Computed values

Q: What does r2SCAN with spin–orbit coupling give for p-type conduction in AgCuZnGeTe4 [I-4] (remark: The undoped crystal's own electrons and holes change the coefficient by 10 μV/K or more up to 10²⁰ per cm³ at 300 K, up to 10²⁰ at 600 K and up to 10²⁰ at 900 K, and the second set's often at heavier doping and lower temperature too. Those values, of which some even have their sign reversed, hang on the overlap, and on giving electrons and holes the same relaxation time. r2SCAN can close a real gap. HSE06 gives these bands a gap of 0.19 eV)?
A: The Seebeck coefficient S at T = 900 K and doping concentration 1e+18 cm⁻³ is -8 uV/K, the Seebeck coefficient S at T = 900 K and doping concentration 1e+19 cm⁻³ is -4 uV/K, the Seebeck coefficient S at T = 900 K and doping concentration 1e+20 cm⁻³ is 29 uV/K and the Seebeck coefficient S at T = 900 K and doping concentration 1e+21 cm⁻³ is 96 uV/K.

Q: What does HSE06 with spin–orbit coupling give for holes in Ba2ZnTeO6 [Fm-3m]?
A: The Seebeck coefficient S at T = 900 K and doping concentration 1e+18 cm⁻³ is 856 uV/K, the Seebeck coefficient S at T = 900 K and doping concentration 1e+19 cm⁻³ is 658 uV/K, the Seebeck coefficient S at T = 900 K and doping concentration 1e+20 cm⁻³ is 460 uV/K and the Seebeck coefficient S at T = 900 K and doping concentration 1e+21 cm⁻³ is 263 uV/K.

Q: What does r2SCAN with spin–orbit coupling give for p-type conduction in Ba2PtH6 [Cmce]?
A: The Seebeck coefficient S at T = 900 K and doping concentration 1e+18 cm⁻³ is 785 uV/K, the Seebeck coefficient S at T = 900 K and doping concentration 1e+19 cm⁻³ is 586 uV/K, the Seebeck coefficient S at T = 900 K and doping concentration 1e+20 cm⁻³ is 387 uV/K and the Seebeck coefficient S at T = 900 K and doping concentration 1e+21 cm⁻³ is 182 uV/K.

Q: What does HSE06 with spin–orbit coupling give for p-type conduction in CaYCuTe2Se [Cmcm]?
A: The Seebeck coefficient S at T = 900 K and doping concentration 1e+18 cm⁻³ is 559 uV/K, the Seebeck coefficient S at T = 900 K and doping concentration 1e+19 cm⁻³ is 376 uV/K, the Seebeck coefficient S at T = 900 K and doping concentration 1e+20 cm⁻³ is 207 uV/K and the Seebeck coefficient S at T = 900 K and doping concentration 1e+21 cm⁻³ is 84 uV/K.

Task: estimate the HSE06 with spin–orbit coupling result for p-type conduction in tungsten trioxide (WO3) [P2_12_12_1].
Answer: Seebeck coefficient S at T = 900 K and doping concentration 1e+18 cm⁻³ 846 uV/K, Seebeck coefficient S at T = 900 K and doping concentration 1e+19 cm⁻³ 647 uV/K, Seebeck coefficient S at T = 900 K and doping concentration 1e+20 cm⁻³ 449 uV/K and Seebeck coefficient S at T = 900 K and doping concentration 1e+21 cm⁻³ 255 uV/K

Task: estimate the r2SCAN with spin–orbit coupling result for n-type carriers in ordered Ba0.875Sr0.125TiO3 [I4mm].
Answer: Seebeck coefficient S at T = 900 K and doping concentration 1e+18 cm⁻³ -674 uV/K, Seebeck coefficient S at T = 900 K and doping concentration 1e+19 cm⁻³ -476 uV/K, Seebeck coefficient S at T = 900 K and doping concentration 1e+20 cm⁻³ -280 uV/K and Seebeck coefficient S at T = 900 K and doping concentration 1e+21 cm⁻³ -103 uV/K

Q: What does r2SCAN with spin–orbit coupling give for electrons in AgScTe2 [P-3m1] (remark: The undoped crystal's own electrons and holes change the coefficient by 10 μV/K or more up to 10¹⁸ per cm³ at 300 K, up to 10²⁰ at 600 K and up to 10²⁰ at 900 K, and the second set's often at heavier doping and lower temperature too. Those values, of which some even have their sign reversed, hang on the gap, and on giving electrons and holes the same relaxation time. r2SCAN usually makes a gap too narrow. HSE06 gives these bands a gap of 0.52 eV)?
A: The Seebeck coefficient S at T = 900 K and doping concentration 1e+18 cm⁻³ is 25 uV/K, the Seebeck coefficient S at T = 900 K and doping concentration 1e+19 cm⁻³ is -16 uV/K, the Seebeck coefficient S at T = 900 K and doping concentration 1e+20 cm⁻³ is -237 uV/K and the Seebeck coefficient S at T = 900 K and doping concentration 1e+21 cm⁻³ is -153 uV/K.

Q: What does hybrid DFT (HSE06) give for p-type conduction in TmBi2O4Cl [P4/mmm]?
A: The Seebeck coefficient S at T = 900 K and doping concentration 1e+18 cm⁻³ is 730 uV/K, the Seebeck coefficient S at T = 900 K and doping concentration 1e+19 cm⁻³ is 532 uV/K, the Seebeck coefficient S at T = 900 K and doping concentration 1e+20 cm⁻³ is 337 uV/K and the Seebeck coefficient S at T = 900 K and doping concentration 1e+21 cm⁻³ is 163 uV/K.

Task: estimate the HSE06 with spin–orbit coupling result for p-type conduction in Al17O21N3 [P1] (remark: The holes are so heavy that they may hop rather than move in bands, which the calculation assumes).
Answer: Seebeck coefficient S at T = 900 K and doping concentration 1e+18 cm⁻³ 810 uV/K, Seebeck coefficient S at T = 900 K and doping concentration 1e+19 cm⁻³ 612 uV/K, Seebeck coefficient S at T = 900 K and doping concentration 1e+20 cm⁻³ 414 uV/K and Seebeck coefficient S at T = 900 K and doping concentration 1e+21 cm⁻³ 216 uV/K

Q: What does r2SCAN with spin–orbit coupling give for p-type conduction in AuO [C2/c] (remark: The undoped crystal's own electrons and holes change the coefficient by 10 μV/K or more up to 10²⁰ per cm³ at 300 K, up to 10²¹ at 600 K and up to 10²¹ at 900 K, and the second set's often at heavier doping and lower temperature too. Those values, of which some even have their sign reversed, hang on the overlap, and on giving electrons and holes the same relaxation time. r2SCAN can close a real gap. HSE06 gives these bands a gap of 0.08 eV)?
A: The Seebeck coefficient S at T = 900 K and doping concentration 1e+18 cm⁻³ is -5 uV/K, the Seebeck coefficient S at T = 900 K and doping concentration 1e+19 cm⁻³ is -5 uV/K, the Seebeck coefficient S at T = 900 K and doping concentration 1e+20 cm⁻³ is 0 uV/K and the Seebeck coefficient S at T = 900 K and doping concentration 1e+21 cm⁻³ is 40 uV/K.

Q: What does HSE06 with spin–orbit coupling give for n-type carriers in zircon-type NbBO4?
A: The Seebeck coefficient S at T = 900 K and doping concentration 1e+18 cm⁻³ is -853 uV/K, the Seebeck coefficient S at T = 900 K and doping concentration 1e+19 cm⁻³ is -654 uV/K, the Seebeck coefficient S at T = 900 K and doping concentration 1e+20 cm⁻³ is -456 uV/K and the Seebeck coefficient S at T = 900 K and doping concentration 1e+21 cm⁻³ is -256 uV/K.

Q: What does HSE06 with spin–orbit coupling give for p-type conduction in LuSF [R-3m]?
A: The Seebeck coefficient S at T = 900 K and doping concentration 1e+18 cm⁻³ is 662 uV/K, the Seebeck coefficient S at T = 900 K and doping concentration 1e+19 cm⁻³ is 464 uV/K, the Seebeck coefficient S at T = 900 K and doping concentration 1e+20 cm⁻³ is 275 uV/K and the Seebeck coefficient S at T = 900 K and doping concentration 1e+21 cm⁻³ is 112 uV/K.